{"formula": "Zr2TaC3", "sg": "Pnma", "xc": "DFT-r2SCAN", "plasma frequency [eV]": 4.85, "rms Fermi velocity [×10⁵ m/s]": 7.08, "resistivity times mean free path [×10⁻¹⁶ Ω m²]": 15.4, "lowest plasma frequency [eV]": 4.65, "highest plasma frequency [eV]": 5.16, "resistivity times mean free path along best axis [×10⁻¹⁶ Ω m²]": 13.3}
{"formula": "RbYPuCl6", "sg": "P-31c", "xc": "r2SCAN+rVV10", "distance to the next valence band of its spin [eV]": 0.00}
{"formula": "SrPd2Al2", "sg": "I4/mmm", "xc": "DFT-r2SCAN", "plasma frequency [eV]": 5.76, "rms Fermi velocity [×10⁵ m/s]": 7.58, "resistivity times mean free path [×10⁻¹⁶ Ω m²]": 11.8, "lowest plasma frequency [eV]": 3.72, "highest plasma frequency [eV]": 6.55, "resistivity times mean free path along best axis [×10⁻¹⁶ Ω m²]": 9.09}
{"formula": "CsFeCr2O8", "sg": "P-3", "xc": "r2SCAN+U", "electrons per atom (filled shells, Cs 5p)": 6.0, "band centre from the valence band top (filled shells, Cs 5p) [eV]": -5.46, "electrons per atom (filled shells, Fe 3d)": 5.5, "band centre from the valence band top (filled shells, Fe 3d) [eV]": -5.58, "electrons per atom (filled shells, Cr 3d)": 3.9, "band centre from the valence band top (filled shells, Cr 3d) [eV]": -3.58}
{"formula": "2H-VS2", "xc": "r2SCAN+rVV10", "net magnetic moment [μB/atom]": 0.00}
{"formula": "BaBi2US6", "sg": "R-3", "xc": "r2SCAN+rVV10", "effective density of valence states at 300 K [per cm³]": 3.1e+20, "distance to the next valence band of its spin [eV]": 0.06, "distance to the valence top of the other spin [eV]": 0.88}
{"formula": "Mg7Cu2Ga2", "sg": "C2/m", "xc": "DFT-r2SCAN", "quadrupole coupling size (Ga) [MHz]": 7.59, "highest NQR line (Ga) [MHz]": 4.26}
{"formula": "Sr2RhIr3Sn4", "sg": "P-4m2", "xc": "DFT-r2SCAN", "plasma frequency [eV]": 3.46, "rms Fermi velocity [×10⁵ m/s]": 4.67, "resistivity times mean free path [×10⁻¹⁶ Ω m²]": 20.8, "lowest plasma frequency [eV]": 1.90, "highest plasma frequency [eV]": 4.02, "resistivity times mean free path along best axis [×10⁻¹⁶ Ω m²]": 15.5}
{"formula": "CsCu2F5", "sg": "P2_1/c", "xc": "r2SCAN+U", "net magnetic moment [μB/atom]": 0.00}
{"formula": "C10H10ClFN2OS", "sg": "P-1", "xc": "r2SCAN+rVV10", "nearest neighbours (H–N) [Å]": 1.03, "nearest neighbours (C–H) [Å]": 1.08, "nearest neighbours (C–O) [Å]": 1.23, "nearest neighbours (C–N) [Å]": 1.34, "nearest neighbours (C–F) [Å]": 1.35, "nearest neighbours (C–C) [Å]": 1.38}
{"formula": "BaY2NiO5", "sg": "Immm", "xc": "r2SCAN+U", "mean Bader basin volume (Ba) [Å³]": 23.1, "mean Bader basin volume (Y) [Å³]": 12.4, "mean Bader basin volume (Ni) [Å³]": 8.5, "mean Bader basin volume (O) [Å³]": 13.4}
{"formula": "VRuIrPt", "sg": "Pmmm", "case": "193Ir Mössbauer spectrum", "xc": "DFT-r2SCAN", "isomer shift against Ir metal (Ir) [mm/s]": 0.80}